niobium disilicide [P6222], unsupported (10-10) film with a thickness of 1.2 nm, made, 17 atomic layers, both faces Si-terminated and cut 0.66 Å above the next Si layer by RPBE on rescaled r2SCAN geometries (remark: not checked against measurements) => energy ΔE above the bulk crystal at T = 0 K with diamond-phase Si as the reservoir for atoms in excess of stoichiometry 0.267 eV/atom, surface energy per nominal area at 0 K (excess atoms referenced to diamond-cubic Si) 1.73 J m⁻²